r2SCAN run on IrNi (I41/amd), (100) surface, 3.6 Å film finished: density of states N(E) averaged over approximately EF ± 0.2 eV = 1.804 states/eV per atom
rVV10 run on SnMoS3Se (C2/m, No. 12), freestanding sheet, 2-layer finished: density of states N(E) averaged over approximately EF ± 0.2 eV = 0.445 states/eV per atom
BLYP run on WFe2Al (P4/mmm, No. 123), (1 1 0) surface, 4.0 Å thick finished: density of states N(E) averaged over approximately EF ± 0.2 eV = 1.404 states/eV per atom, spin polarization near the Fermi level = -18.38 %, maximum local spin moment = 1.719 μB
PBEsol run on CoPtNi2 (I4/mmm, No. 139), (1 0 0) surface, 7.2 Å thick finished: density of states N(E) averaged over approximately EF ± 0.2 eV = 1.480 states/eV per atom, spin polarization near the Fermi level = -74.68 %, maximum local spin moment = 1.988 μB